hydroxylated wurtzite ZnO(0001) (5.6 bridging OH/nm²), surface Zn atom (bonded to 4 O; 1.3 Å below the adsorbate-free surface's top heavy atom; Zn-O 1.95 to 2.11 Å; one of 2 alike) beside the adsorbed product of the step O-H* + O-GaMe2* → (O)2GaMe* + CH4 (earlier: GaMe3 binds at O-H and loses Me as CH4), at a coverage of 0.92/nm² | r2SCAN ΔSCF on r2SCAN+rVV10 geometries (remark: its lab check passed, but had no case like this; the slab has an unscreened polarization field; the slab's own field lowers the top's lines by roughly 0.2 eV against the substrate's; the product may have lower forms) | XPS chemical shift of Zn 2p3/2 from the substrate component: 0.58 eV | initial-state contribution to the Zn 2p3/2 core-level shift relative to the substrate peak: 0.38 eV